Calculated properties

When Si substituting Co at the coincidence heterointerface of B20-structure CoSi(001) with O-terminated α-quartz SiO2(0001) (antisite areal density 1/1.54 nm⁻², 8:7 coincidence-site supercell, twisted by 0°, with 2.9% and 1.8% strain on SiO2) is calculated with r2SCAN meta-GGA (remark: not checked against measurements; an idealized interface, with no sites tried inside the SiO2; the partner has distorted; r2SCAN probably overstates its magnetism; the host has moments that may be an artifact; the interface was relaxed in a higher electronic state; the conductor would break within itself first; the fracture surfaces are metastable; the bare oxygen-rich face may have a lower form), the free-surface segregation energy from a substitutional site in bulk CoSi (negative if bound) (antisite atom on the CoSi fracture surface) is -3.43 eV.